First-principles data

CuSbAs2 in I-42d | MACE-MPA-0 (machine-learned potential) | G_VRH: 17.10 GPa | VRH Young's modulus: 47.01 GPa | elastic modulus C11: 75.94 GPa | elastic modulus C12: 54.86 GPa | elastic modulus C13: 54.98 GPa | elastic modulus C33: 81.45 GPa
orthorhombic Ba5P4 in Cmce | MS-PBEl | E_form: -1.13 eV/atom